Computed values

Compound & Case & Method & Back bonds broken per computational cell \\
\hline
hydroxylated monoclinic HfO2 (001) slab, 7.6 bridging OH per nm², 3.8 OH per nm² replaced by Cl & 1.05 nm^2 surface supercell & r2SCAN+rVV10 & 0.0 \\